DFT results

When amorphous gallium zinc oxide (Ga:Zn = 5:1 in atomic ratio) with interstitial hydrogen (model 3 (174 atoms/cell)) is calculated with HSE06 (relaxed in HSE06) (remark: a learned potential made the glass; not checked against measurements; the RPA puts such levels lower in energy), the (+1/-1) CTL below the CBM (minimum-energy site for each charge, hydridic H only at -1) is -0.22 eV and the Ec − E(+1/-1), lowest-energy site for each charge state is -0.22 eV.
When N_O in amorphous Ga-Zn oxide (Ga:Zn = 1:2) (O site, first-shell Zn at 1.95, 1.97, 2.00 and 2.02 Å in the undefected cell) is calculated with DD-PBE0 (remark: a learned potential made the glass; not checked against measurements, and a related check on crystals missed; a single hole may be bound too weakly; one site in one model), the (+1/0) CTL below the CBM is 1.86 eV, the (0/−1) CTL below the CBM is 1.15 eV, the (+1/0) CTL above the VBM is 2.12 eV and the (0/−1) CTL above the VBM is 2.83 eV.
We ran DD-PBE0 on chlorine incorporated in place of oxygen in an amorphous oxide of In, Ga and Zn in the atomic ratio 2:2:1 (at an O position whose bonds measured 1.83 and 1.87 Å to Ga and 2.19 Å to In before the defect was introduced) (remark: a learned potential made the glass; not checked against measurements; one site in one model) and found that its (+1/−1) CTL below the CBM is 0.12 eV.
We ran r2SCAN meta-GGA on nitrogen incorporated in place of oxygen in an amorphous oxide of In, Ga and Zn in the atomic ratio 5:1:6 (In–O bond distances of 2.14, 2.20 and 2.21 Å at this oxygen site before the defect is introduced) (remark: a learned potential made the glass; not checked against measurements, and a related check on crystals missed; the RPA puts such levels lower in energy; one site in one model) and found that its (+1/−1) CTL below the CBM is 0.06 eV.
We ran DD-PBE0 on N_O in amorphous In-Zn oxide (In:Zn = 1:2) (O site, first shell in the undefected cell: 2 Zn at 1.95, 1.98 Å + 2 In at 2.17, 2.28 Å) (remark: a learned potential made the glass; not checked against measurements, and a related check on crystals missed; a single hole may be bound too weakly; one site in one model) and found that its (+1/0) CTL below the CBM is 0.90 eV, its (0/−1) CTL below the CBM is 0.43 eV, its (+1/0) CTL above the VBM is 1.81 eV and its (0/−1) CTL above the VBM is 2.27 eV.
We ran r2SCAN meta-GGA on interstitial O in amorphous In-Ga-Zn oxide (In:Ga:Zn = 2:1:2) (at a site where it rests at charge 0 as a peroxide ion, with O bonded to Ga at 1.88 Å, Zn at 2.01 Å, and O bonded to In at 2.12 Å, Zn at 2.16 Å, In at 2.50 Å) (remark: a learned potential made the glass; not checked against measurements, and a related check on crystals missed; a single hole may be bound too weakly; one site in one model) and found that its (0/−1) CTL below the CBM is 0.53 eV, its (−1/−2) CTL below the CBM is 0.89 eV, its (0/−1) CTL above the VBM is 0.75 eV and its (−1/−2) CTL above the VBM is 0.38 eV.
We ran DD-PBE0 on the F_O defect in amorphous InGaZnO4 with a low mass density of 5.24 g cm⁻³ (at an O position whose bonds measured 1.81 and 1.85 Å to Ga and 2.01 Å to Zn before the defect was introduced) (remark: a learned potential made the glass; not checked against measurements; one site in one model; may include the glass's own relaxation; the ion has left its site, so it's more like an interstitial near a neutral vacancy) and found that its (+1/−1) CTL below the CBM is -0.08 eV.
When an interstitial O2 molecule in amorphous In-Zn oxide (In:Zn = 2:1) (at a site beside a void where it rests at charge 0 as a triplet O2 molecule, with O bonded to no metal, and O bonded to no metal) is calculated with r2SCAN meta-GGA (remark: a learned potential made the glass; not checked against measurements, and a related check on crystals missed; one site in one model), the (0/−2) CTL below the CBM is 0.53 eV, the (0/−1) CTL below the CBM is 0.67 eV and the (−1/−2) CTL below the CBM is 0.39 eV.
When N on O's site in amorphous In-Ga-Zn oxide (In:Ga:Zn = 1:1:4) (at an O site originally bonded to Zn at 1.97 Å, Zn at 1.97 Å, In at 2.08 Å, In at 2.48 Å) is calculated with HISS (remark: a learned potential made the glass; not checked against measurements, and a related check on crystals missed; a single hole may be bound too weakly; one site in one model), the (+1/0) CTL below the CBM is 1.11 eV, the (0/−1) CTL below the CBM is 0.97 eV, the (+1/0) CTL above the VBM is 2.13 eV and the (0/−1) CTL above the VBM is 2.28 eV.
When N_O in a-In2O3 (O site, first-shell In at 2.10, 2.18, 2.21 and 2.22 Å in the undefected cell) is calculated with HSE06 hybrid DFT (remark: a learned potential made the glass; not checked against measurements, and a related check on crystals missed; the RPA puts such levels lower in energy; one site in one model), the (+1/−1) CTL below the CBM is 0.10 eV.
When nitrogen incorporated in place of oxygen in an amorphous oxide of In, Ga and Zn in the atomic ratio 2:1:3 (at an O position whose bonds measured 1.88 and 1.92 Å to Zn and 2.04 Å to In before the defect was introduced) is calculated with HSE06 (relaxed in HSE06) (remark: a learned potential made the glass; not checked against measurements, and a related check on crystals missed; the RPA puts such levels lower in energy; one site in one model; includes a lasting rearrangement of the glass), the (+1/−1) CTL below the CBM is 0.02 eV.
When amorphous gallium zinc oxide (Ga:Zn = 1:5 in atomic ratio) with interstitial hydrogen (model 4 (150 atoms/cell)) is calculated with r2SCAN meta-GGA (remark: a learned potential made the glass; not checked against measurements; the RPA puts such levels lower in energy), the (+1/-1) CTL below the CBM (minimum-energy site for each charge, hydridic H only at -1) is -0.62 eV and the Ec − E(+1/-1), lowest-energy site for each charge state is -0.62 eV.
When an interstitial O2 molecule in amorphous In-Zn oxide (In:Zn = 1:1) (at a site beside a void where it rests at charge 0 as a triplet O2 molecule, with O bonded to In at 2.39 Å, and O bonded to In at 2.64 Å) is calculated with r2SCAN meta-GGA (remark: a learned potential made the glass; not checked against measurements, and a related check on crystals missed; one site in one model), the (0/−2) CTL below the CBM is 0.28 eV, the (0/−1) CTL below the CBM is 0.43 eV and the (−1/−2) CTL below the CBM is 0.14 eV.
We ran HISS on N on O's site in amorphous In-Ga-Zn oxide (In:Ga:Zn = 1:4:1) (at an O site originally bonded to Ga at 1.82 Å, Zn at 1.96 Å, In at 2.08 Å) (remark: a learned potential made the glass; not checked against measurements, and a related check on crystals missed; a single hole may be bound too weakly; one site in one model) and found that its (+1/0) CTL below the CBM is 1.80 eV, its (0/−1) CTL below the CBM is 0.73 eV, its (+1/0) CTL above the VBM is 1.91 eV and its (0/−1) CTL above the VBM is 2.97 eV.
When F_O in amorphous In-Zn oxide (In:Zn = 1:3) (at the oxygen position bound to zinc at 1.96, 1.96 and 1.99 Å and to indium at 2.18 Å before defect formation) is calculated with HSE06 (relaxed in HSE06) (remark: a learned potential made the glass; not checked against measurements; one site in one model; may include the glass's own relaxation), the (+1/−1) CTL below the CBM is -1.53 eV.
When interstitial O in amorphous In-Ga oxide (In:Ga = 3:1) (at a site where it rests at charge 0 as a peroxide ion, with O bonded to In at 2.12 Å, In at 2.13 Å, In at 2.63 Å, and O bonded to In at 2.16 Å, In at 2.41 Å, In at 2.54 Å) is calculated with DD-PBE0 (remark: a learned potential made the glass; not checked against measurements, and a related check on crystals missed; a single hole may be bound too weakly; one site in one model), the (0/−1) CTL below the CBM is 0.36 eV, the (−1/−2) CTL below the CBM is 1.32 eV, the (0/−1) CTL above the VBM is 2.59 eV and the (−1/−2) CTL above the VBM is 1.63 eV.
When oxygen vacancy in amorphous In–Ga–O (In:Ga = 1:1) (model 2 (180 atoms/cell)) is calculated with HISS (remark: a learned potential made the glass; not checked against measurements; corrected for the glass's own relaxation), the Ec − E(+2/0), lowest-energy site for each charge state is 0.19 eV.
We ran HISS on amorphous gallium zinc oxide (Ga:Zn = 2:1 in atomic ratio) with interstitial oxygen (site of a peroxide dumbbell at defect charge 0, one O lying 1.89 Å from Ga and 2.22 Å from Zn, its partner 1.86 Å from Ga and 2.05 Å from Zn) (remark: a learned potential made the glass; not checked against measurements, and a related check on crystals missed; a single hole may be bound too weakly; one site in one model) and found that its (0/−1) CTL below the CBM is 1.59 eV, its (−1/−2) CTL below the CBM is 2.43 eV, its (0/−1) CTL above the VBM is 2.68 eV and its (−1/−2) CTL above the VBM is 1.84 eV.
When vanadium on B's site in free-standing monolayer h-BN is calculated with rev-vdW-DF2 (remark: the conduction band edge is a weakly bound state; such values missed their lab check), the (+1/0) CTL below the CBM is 3.62 eV and the (0/−1) CTL below the CBM is 0.74 eV.
When N_O in a-Ga2O3 (O site, first-shell Ga at 1.86, 1.94, 2.05 and 2.08 Å in the undefected cell) is calculated with DD-PBE0 (remark: a learned potential made the glass; not checked against measurements, and a related check on crystals missed; a single hole may be bound too weakly; one site in one model), the (+1/0) CTL below the CBM is 1.69 eV, the (0/−1) CTL below the CBM is 2.17 eV, the (+1/0) CTL above the VBM is 3.23 eV and the (0/−1) CTL above the VBM is 2.75 eV.
When interstitial oxygen in amorphous indium gallium zinc oxide (In:Ga:Zn = 10:1:1) (O_a–O_b peroxo species when q = 0, r(O_a–In) = 2.29, 2.37 Å, r(O_b–Zn) = 2.07 Å, r(O_b–In) = 2.18, 2.30 Å) is calculated with HSE06 (relaxed in HSE06) (remark: a learned potential made the glass; not checked against measurements, and a related check on crystals missed; one site in one model), the (0/−1) CTL below the CBM is 0.67 eV, the (−1/−2) CTL below the CBM is 0.70 eV, the (0/−2) CTL above the VBM is 1.46 eV, the (0/−1) CTL above the VBM is 1.47 eV and the (−1/−2) CTL above the VBM is 1.44 eV.
We ran HSE06 hybrid DFT on missing oxygen atom in amorphous In-Ga-Zn oxide with In, Ga and Zn in the atomic ratio 1:1:2 (O site with 1 Ga + 2 Zn neighbours, averaged over 3 sites) (remark: a learned potential made the glass; not checked against measurements; the RPA puts such levels lower in energy; some of its traps are shallow in r2SCAN, and may ionise in a larger cell) and found that its (+2/0) CTL below the CBM is 0.02 eV and its depth of the +2/0 charge-transition level below the conduction-band minimum, same site for both charge states is 0.02 eV.
When N_O in amorphous In-Ga oxide (In:Ga = 1:2) (O site coordinated by two Ga (1.85, 2.21 Å) and two In (2.12, 2.19 Å) in the pristine host) is calculated with HSE06 hybrid DFT (remark: a learned potential made the glass; not checked against measurements, and a related check on crystals missed; a single hole may be bound too weakly; one site in one model; a lower form of another sort isn't counted), the (+1/0) CTL below the CBM is 0.00 eV, the (0/−1) CTL below the CBM is 2.86 eV, the (+1/0) CTL above the VBM is 2.88 eV and the (0/−1) CTL above the VBM is 0.03 eV.
When N on O's site in amorphous In-Ga oxide (In:Ga = 2:1) (at an O site originally bonded to Ga at 1.87 Å, Ga at 1.89 Å, In at 2.41 Å, In at 2.47 Å) is calculated with HISS (remark: a learned potential made the glass; not checked against measurements, and a related check on crystals missed; a single hole may be bound too weakly; one site in one model; a lower form of another sort isn't counted), the (+1/0) CTL below the CBM is 1.59 eV, the (0/−1) CTL below the CBM is 2.06 eV, the (+1/0) CTL above the VBM is 1.78 eV and the (0/−1) CTL above the VBM is 1.31 eV.